Calculations on Li on Hf's site in monoclinic HfO2 [P21/c] (charge -2, spin 1/2, about C1 symmetry, nucleus: O with 2 Hf at 2.14 to 2.21 Å and 1 Li at 2.18 Å, with the most spin) with HSE06 (remark: this charge is never the stable one) yield a Fermi contact hyperfine coupling a$_{iso}$ of ¹⁷O of -41.7 MHz, a ¹⁷O anisotropic HFCC A$_{aniso}$ (A∥ = A$_{iso}$ + 2A_aniso) of -130 MHz, an oxygen-17 quadrupole coupling constant (QCC) of -15.6 MHz, a quadrupole asymmetry parameter of 0.10, a net spin within the atom's Voronoi cell of 0.890 electrons and a site-projected net spin of s character (PAW sphere) of 0.012 electrons.

Calculations on the titanium–vacancy complex (TiGa–VGa) in β-Ga$_{2}$O$_{3}$ [C2/m] (charge 0, spin 1, on the Ga site with 4 O at a mean 1.84 Å and the Ga site with 4 O at a mean 1.84 Å, about C2h symmetry, nucleus: O with 4 Ga at 1.88 to 2.10 Å, 2.74 Å from the atom with the most spin, mean of 4 alike) with DD-PBE0 on HSE06 geometries yield a Fermi contact hyperfine coupling a$_{iso}$ of ¹⁷O of -2.19 MHz, a ¹⁷O anisotropic HFCC A$_{aniso}$ (A∥ = A$_{iso}$ + 2A_aniso) of -2.28 MHz, an oxygen-17 quadrupole coupling constant (QCC) of -2.30 MHz and a net spin within the atom's Voronoi cell of 0.023 electrons.